crystal  space group  theory  result
TiRuRhGa  F-43m  DFT (r2SCAN)  ε2^inter(3 eV) 28; ε2^inter(5 eV) 11
AgCrTiS4  P2/m  DFT (r2SCAN)  E_hull 14 meV atom⁻¹; E_coh per atom 4.32 eV/atom; D_calc 4.21 g/cm3